Computed values

## luzonite Ga3AlAs4, H-for-As substitution (H(As)), an ordered alloy
DD-RSH-CAM results
remark: a further charge may be stable
upper limit of the stable charge-state range: 2 e
lower limit of the stable charge states: -2 e

## cubic magnesium zinc selenide (MgZn3Se4) [No. 215], Rh-for-Zn substitution (Rh(Zn)), an ordered alloy
HSE06 results
upper limit of the stable charge-state range: 1 e
lower limit of the stable charge states: -1 e

## cubic BP, Au interstitial (Au(i))
r2SCAN with HSE06 band edges results
remark: a lower state may be missing
upper limit of the stable charge-state range: 1 e
lower limit of the stable charge states: -1 e

## cubic CdS [No. 216], Au interstitial (Au(i))
r2SCAN with HSE06 band edges results
remark: a lower state may be missing
upper limit of the stable charge-state range: 1 e
lower limit of the stable charge states: 0.00 e

## orthorhombic magnesium zinc oxide (MgZnO2) [No. 26], Gd-for-Mg substitution (Gd(Mg)), an ordered alloy
r2SCAN with HSE06 band edges results
remark: a further charge may be stable; this method missed its lab check
upper limit of the stable charge-state range: 1 e
lower limit of the stable charge states: 0.00 e

## hafnium zirconium oxide (HfZrO4) [No. 2], Ca-for-Zr substitution (Ca(Zr)), an ordered alloy
HSE06 results
remark: a charge may not be stable
upper limit of the stable charge-state range: 2 e

## α-Ga2O3 [R-3c], C on O's site
r2SCAN with HSE06 band edges results
remark: a further charge may be stable
upper limit of the stable charge-state range: 6 e

## Ga7AlAs8 [F-43m], Fe on Al's site, an ordered alloy
r2SCAN with HSE06 band edges results
remark: this method missed its lab check
upper limit of the stable charge-state range: 0.00 e
lower limit of the stable charge states: -1 e

## fluorite CaF2, Er-for-Ca substitution (Er(Ca))
r2SCAN with HSE06 band edges results
remark: a further charge may be stable; this method missed its lab check
upper limit of the stable charge-state range: 1 e
lower limit of the stable charge states: 0.00 e

## cubic magnesium cadmium telluride (Mg3CdTe4) [No. 215], H interstitial (H(i)), an ordered alloy
r2SCAN+rVV10 with HSE06 band edges results
remark: a lower state may be missing
upper limit of the stable charge-state range: 1 e
lower limit of the stable charge states: -1 e

## rutile GeO2 [P42/mnm], Cd on Ge's site
r2SCAN with HSE06 band edges results
remark: a further charge may be stable
upper limit of the stable charge-state range: 0.00 e
lower limit of the stable charge states: -2 e

## monoclinic tungsten oxide (WO3) [No. 14], Ba-for-W substitution (Ba(W))
r2SCAN with HSE06 band edges results
remark: a further charge may be stable
upper limit of the stable charge-state range: 0.00 e
lower limit of the stable charge states: -4 e